Calculated properties

Ge (Fd-3m) with Tl on 3.12% of the Ge sites (1.4×10²¹ cm⁻³), periodic array of neutral dopants, at the undoped r2SCAN lattice, no spin-orbit coupling, conduction band edge taken at L
functional: TASK on r2SCAN geometries
remark: not checked against measurements
rigid-band EV − EF of the undoped host at the same hole density: 0.543 eV
rigid-band density of states at the Fermi level of the undoped host at the same hole concentration: 4.4e+21 per eV per cm³

InAs:Cd (F-43m, [Cd] = 1.1×10²¹ cm⁻³, 6.25% of the In sublattice), neutral dopant repeated periodically, cell clamped at the dopant-free r2SCAN+rVV10 lattice, SO coupling ignored
functional: HSE06 on r2SCAN geometries
remark: not checked against measurements
VBM position above EF in the charged, jellium-compensated undoped cell with the same hole count: 0.299 eV